r2SCAN+rVV10 predicts that PuCBr (C2/m) has a heat of formation of -1.11 eV/atom.
r2SCAN+U predicts that Mn3CaTl4F12 (Im-3m) has a heat of formation of -2.75 eV/atom.
r2SCAN+rVV10 gives C6H16Cu2F4N2O6P2 (P21/c) a heat of formation of -0.98 eV/atom.
r²SCAN gives Ga4ZnSr5 (P4/mmm) a heat of formation of -0.35 eV/atom.
r²SCAN predicts that Cu2ScSi2 (I4/mmm) has a heat of formation of -0.53 eV/atom.
r2SCAN+rVV10 gives C6H18I2N2 (P2_1/c) a heat of formation of -0.28 eV/atom.
r2SCAN+rVV10 predicts that AgKIBr6 (P1) has a heat of formation of -0.54 eV/atom.
r²SCAN gives BaTa2Nb2O6 (P4/mmm) a heat of formation of -2.68 eV/atom.
r²SCAN predicts that TiLa2BaN4 (Cmcm) has a heat of formation of -1.49 eV/atom.
r2SCAN+rVV10 gives CuSbSe3 (Cmc2_1) a heat of formation of -0.12 eV/atom.
r²SCAN predicts that Zr2Pd3Ag (P4mm) has a heat of formation of -0.65 eV/atom.
r2SCAN+rVV10 gives PaPmBa2As4 (P2/m) a heat of formation of -1.48 eV/atom.
r²SCAN gives Nb2Ta5Ti5 (P-1) a heat of formation of 0.06 eV/atom.
r²SCAN predicts that BaAu3Al (Immm) has a heat of formation of -0.65 eV/atom.
r²SCAN predicts that Sc6As3Se2S (C2/m) has a heat of formation of -1.79 eV/atom.
r²SCAN predicts that ErPtIn (P-62m) has a heat of formation of -1.14 eV/atom.